Computed values

rhombohedral Ca₁₄Si₁₉ (R3̄c) by r2SCAN meta-GGA → Bader partial charge averaged over Ca sites 1.36 e, Bader partial charge averaged over Si sites -1.00 e
CaNb2O6 (Pbcn) by r2SCAN meta-GGA → Bader partial charge averaged over Ca sites 1.65 e, Bader partial charge averaged over Nb sites 2.84 e, Bader partial charge averaged over O sites -1.22 e
C18H16O3 (P-1) by r2SCAN+rVV10 → Bader partial charge averaged over C sites 0.12 e, Bader partial charge averaged over H sites 0.09 e, Bader partial charge averaged over O sites -1.18 e
trigonal AcAlPuO₆ (P312) by r2SCAN+U → Bader partial charge averaged over Al sites 2.59 e, Bader partial charge averaged over Ac sites 2.41 e, Bader partial charge averaged over Pu sites 2.66 e, Bader partial charge averaged over O sites -1.28 e
orthorhombic MgZr₂In₃ (Cmmm) by r2SCAN meta-GGA → Bader partial charge averaged over Mg sites 1.45 e, Bader partial charge averaged over Zr sites 0.92 e, Bader partial charge averaged over In sites -1.09 e
rhombohedral La₄Ir₂Ag (R3̄m) by r2SCAN+rVV10 → Bader partial charge averaged over La sites 1.21 e, Bader partial charge averaged over Ir sites -1.93 e, Bader partial charge averaged over Ag sites -0.98 e
monoclinic C₇H₇ClN₄ (P2₁/c) by r2SCAN+rVV10 → Bader partial charge averaged over C sites 0.67 e, Bader partial charge averaged over H sites 0.19 e, Bader partial charge averaged over N sites -1.31 e, Bader partial charge averaged over Cl sites -0.79 e
tetragonal Ba₂RhPd₃Sn₄ (P4̄m2) by r2SCAN meta-GGA → Bader partial charge averaged over Ba sites 1.29 e, Bader partial charge averaged over Rh sites -0.78 e, Bader partial charge averaged over Pd sites -0.84 e, Bader partial charge averaged over Sn sites 0.18 e
triclinic C₁₈H₁₆BrS₈ (P1̄) by r2SCAN+rVV10 → Bader partial charge averaged over C sites -0.15 e, Bader partial charge averaged over H sites 0.07 e, Bader partial charge averaged over S sites 0.29 e, Bader partial charge averaged over Br sites -0.76 e
orthorhombic SrGdCuTe₃ (Cmcm) by r2SCAN+rVV10 → Bader partial charge averaged over Sr sites 1.50 e, Bader partial charge averaged over Gd sites 1.73 e, Bader partial charge averaged over Cu sites 0.14 e, Bader partial charge averaged over Te sites -1.12 e
triclinic C₁₀H₁₂AgN₃O₆ (P1̄) by r2SCAN+rVV10 → Bader partial charge averaged over Ag sites 0.61 e, Bader partial charge averaged over C sites 0.33 e, Bader partial charge averaged over O sites -0.91 e, Bader partial charge averaged over N sites -0.58 e, Bader partial charge averaged over H sites 0.28 e
Ca2GeSe3 (Immm) by r2SCAN+rVV10 → Bader partial charge averaged over Ca sites 1.48 e, Bader partial charge averaged over Ge sites 0.77 e, Bader partial charge averaged over Se sites -1.25 e